Simulation summary

Ag2Se2Sr (space group I4/mmm)
functional: HSE06
calculated minimum vertical band gap: 1.335 eV
ΔE relative to P-3m1: 93.68 meV atom⁻¹

S3Se3Sn2Zr (space group P3m1), -1% biaxial strain in the (0001) plane
functional: TASK
calculated minimum vertical band gap: 1.510 eV

α-N2SZr2, -0.8% uniaxial strain along [0001]
functional: mTASK
calculated minimum vertical band gap: 2.481 eV

BiI6In2Na (space group R3)
functional: HSE06
calculated minimum vertical band gap: 2.686 eV